{"formula": "trigonal SnPt2Se6 (tin platinum selenide)", "sg": "P-3m1, trigonal", "case": "pressurized to 8 GPa", "xc": "r2SCAN+rVV10", "DOS near EF (about ±0.2 eV) [states/eV per atom]": 0.174}
{"formula": "monoclinic La4N2Te3", "sg": "C2/c, monoclinic", "xc": "PET-OMAD-S (machine-learned potential)", "mean atomic volume [A^3/atom]": 28}
{"formula": "tetragonal intermetallic NbRh2Cu", "sg": "P4/mmm, tetragonal", "xc": "OFR2", "mean atomic volume [A^3/atom]": 14}
{"formula": "tetragonal CaGeN", "sg": "P4/nmm, tetragonal", "case": "under uniaxial strain of +1% in the [001] direction", "xc": "PBEsol", "mean atomic volume [A^3/atom]": 16}
{"formula": "tetragonal intermetallic BaCaMg", "sg": "I4mm, tetragonal", "xc": "HISS+SOC", "computed band gap [eV]": 0.0}
{"formula": "BaSrAg2P2", "sg": "P-3m1", "case": "-3.6% biaxial strain in the (0001) plane", "xc": "M05-2X", "computed band gap [eV]": 2.2}
{"formula": "monoclinic Sr2ZnGe3 (strontium zinc germanide)", "sg": "Cm, monoclinic", "xc": "PBEsol", "mean atomic volume [A^3/atom]": 23}
{"formula": "rhombohedral CaMn3O6 (calcium manganese oxide)", "sg": "R3, rhombohedral", "xc": "r²SCAN", "total magnetic moment per atom [μB per atom]": 0.1}
{"formula": "orthorhombic intermetallic TiFeMo", "sg": "Imma, orthorhombic", "xc": "HSE06", "DOS near EF (about ±0.2 eV) [states/eV per atom]": 0.432}
{"formula": "In3BNP3", "sg": "Cm", "xc": "mTASK", "computed band gap [eV]": 0.0}
{"formula": "tetragonal In2SeI4", "sg": "I4/mmm, tetragonal", "xc": "LDA", "formation energy per atom [eV/atom]": -0.5}
{"formula": "cubic K2NaSb (potassium sodium antimonide)", "sg": "F-43m, cubic", "xc": "HSEsol", "computed smallest valence-to-conduction band gap at the same k-point [eV]": 1.211}
{"formula": "orthorhombic intermetallic MnCo2Sn3", "sg": "Cmmm, orthorhombic", "case": "(100)-plane biaxial strain: +2%, cell clamped out of plane", "xc": "LDA", "total magnetic moment per atom [μB per atom]": 0.6}
{"formula": "tetragonal Pb7SnS8 (lead tin sulfide)", "sg": "P4/mmm, tetragonal", "xc": "PET-OMat-S (machine-learned potential)", "mean atomic volume [A^3/atom]": 27}
{"formula": "tetragonal intermetallic TaTi2Al4", "sg": "I4/mmm, tetragonal", "xc": "HSE06", "B0 [GPa]": 135}
{"formula": "rhombohedral CaLaAsTe", "sg": "R3m, rhombohedral", "case": "cell parameters taken from CaLaAsSe", "xc": "PBEsol", "remark": "without LO-TO splitting", "highest-frequency Γ mode without LO–TO splitting [cm^-1]": 232}